Simulation summary

Compound & Symmetry & Theory & Result \\
\hline
GeF3 & Fm-3m & r2SCAN & DOS effective mass m$_d$* of the conduction band 1.3 m0; conduction-band effective DOS at 300 K 3.9e+19 cm⁻³; energy separation to the next conduction band 2.58 eV; hole mass 1.4 m0; hole DOS effective mass 7.4 m0; VB effective density of states at 300 K 5e+20 cm⁻³ \\
LaCe$_3$Ti$_4$O$_{12}$ & Pm, No. 6 & r²SCAN+U & ΔE$_f$ -3.56 eV/atom \\